## Si-I, Cr interstitial (Cr(i)), q = +1, S = 5/2, approximately T_d symmetry
DD-PBE0 on HSE06 geometries results
net spin on all the Cr atoms: 3.68 electrons
net spin on all the Si atoms: 1.32 electrons

## gaseous Rh(SiHCl2)(CO)2
ωB97X-D3(BJ) results
dipole moment: 1.00 D

## reaction Ir(acac)(CO)2* → Ir(CO)2* + acac* on Si-terminated IrSi(011) (axes b < a < c), acac: acetylacetonate
rev-vdW-DF2 results
Ir-O distance in the transition state (breaking bond): 2.60 Å
magnitude of the transition state's imaginary frequency (rigid slab): 61 cm-1
net Bader charge on the adsorbate in the transition state: -1.26 e
zero-point correction to the forward barrier: -0.03 eV

## underdense amorphous InGaZnO4 of density 4.75 g/cm³, O atom (bonded to 2 In and 1 Ga; 2.93 Å from the defect) at interstitial H (charge -1; as H on metal; nearest metals In at 1.9 Å, In at 1.9 Å, Ga at 3.2 Å, Ga at 3.2 Å and Zn at 3.3 Å)
r2SCAN results
remark: such values missed their lab check; a learned potential made the glass; usually not the lowest form at this charge; includes a lasting rearrangement of the glass; the sign means little, as η is near 1
quadrupole coupling C_Q of ¹⁷O: 4.92 MHz
field-gradient asymmetry η: 0.90

## amorphous oxide of Ga and Zn in the atomic ratio 5:1, Ga atom (bonded to 4 O at 1.79 to 1.92 Å), defect-free quenched configuration #2
r2SCAN results
remark: such values missed their lab check; a learned potential made the glass
quadrupole coupling C_Q of ⁷¹Ga: 23.6 MHz
field-gradient asymmetry η: 0.76

## vacancy of Mo beside an adatom of H in free-standing monolayer 2H-MoSe2
r2SCAN+rVV10 results
remark: not checked against measurements
formation energy when neutral (from H2 gas and bcc Mo): 5.78 eV

## Ca-Ti co-doped wurtzite AlN with 8.33% Ca and 8.33% Ti on the cation sites, (0001) thin film under 0% biaxial strain, one quasirandom Al40Ca4Ti4N48 supercell
LDA results
remark: the same calculation in r2SCAN+rVV10 missed its lab check
electromechanical coupling kt²: 10.5 %

## orthorhombic YF3 in Pnma, Sn-for-Y substitution (Sn(Y))
DD-RSH-CAM results
remark: the carriers may be the host's own; a charge may not be stable; this method missed its lab check on levels
emission width at 300 K (hole capture at charge -2): 0.81 eV